{"formula": "Cd2SSe", "case": "sheet", "xc": "HSE03", "remark": "doubtful", "electron affinity χ [eV]": 4.31}
{"formula": "Bi2GaSbTe6", "case": "ultrathin sheet", "xc": "r2SCAN", "remark": "doubtful", "electron affinity χ [eV]": 4.75}
{"formula": "Sb2Ge3O9", "case": "ultrathin sheet, +1.5% in-plane uniaxial strain perpendicular to the shortest lattice vector, other dimensions fixed", "xc": "PBE0@PBE", "electron affinity χ [eV]": 1.44}
{"formula": "Na2H6SnSe6", "case": "sheet", "xc": "PBEsol+D3(BJ)", "electron affinity χ [eV]": 3.44}
{"formula": "CdZnCl4", "case": "sheet, +1.2% biaxial strain in its plane", "xc": "HSE06@PBE", "electron affinity χ [eV]": 3.63}
{"formula": "H2ZnO2", "case": "ultrathin sheet, ε_biax = +0.5% in plane", "xc": "r2SCAN", "electron affinity χ [eV]": 1.13}
{"formula": "V2O5", "case": "ultrathin sheet", "xc": "HSEsol", "electron affinity χ [eV]": 7.00}
{"formula": "GeSb2Te4", "case": "ultrathin sheet", "xc": "LAK", "remark": "doubtful", "electron affinity χ [eV]": 4.43}
{"formula": "PtTe2", "case": "ultrathin sheet", "xc": "PBEsol", "electron affinity χ [eV]": 4.06}
{"formula": "In6TeS5", "case": "ultrathin sheet, ε_xx = +1.5%, other strain components zero, x ∥ shortest lattice vector", "xc": "r²SCAN+rVV10", "remark": "doubtful", "electron affinity χ [eV]": 4.30}
{"formula": "Ga6TeS2Se3", "case": "ultrathin sheet", "xc": "WC", "electron affinity χ [eV]": 3.63}
{"formula": "GaSe", "case": "sheet", "xc": "LDA", "electron affinity χ [eV]": 4.13}
{"formula": "WMoS4", "case": "ultrathin sheet", "xc": "revPBE", "electron affinity χ [eV]": 3.91}
{"formula": "SnSb2S2Te2", "case": "ultrathin sheet, ε_biax = +2% in plane", "xc": "HSE06@PBE", "remark": "doubtful", "electron affinity χ [eV]": 4.90}
{"formula": "PbS", "case": "ultrathin sheet, keeping the SnS lattice", "xc": "LDA", "remark": "doubtful", "electron affinity χ [eV]": 3.19}
{"formula": "SnS2", "case": "ultrathin sheet, uniaxially strained by +1.6% along a shortest lattice vector", "xc": "WC", "electron affinity χ [eV]": 5.34}